* weberite-type Ag2NiCrF7 in Imma, at 300 K: r2SCAN+U median mean free path of heat-carrying phonons 1.0 nm, median speed of heat-carrying phonons 1.7 km/s, κ-weighted median phonon relaxation time 0.71 ps